Simulation summary

Q: What does DFT-PBEsol give for the neutral Pt vacancy in tetragonal ScPtPdZn [I-4m2, No. 119] (cell size N_atoms = 32)?
A: The near-Fermi-level density of states (DOS, window half-width ≈ 0.4 eV) is 0.409 states/eV per atom.

Q: What does PBEsol+SOC give for Ce at the La position in tetragonal LaNbO₄ [I4₁/a, No. 88] (25% Ce substitution)?
A: The net spin magnetic moment per cell is 0.921 Bohr magnetons, the maximum local spin moment is 0.858 Bohr magnetons and the highest atom-resolved orbital moment mL in absolute value is 0.596 Bohr magnetons.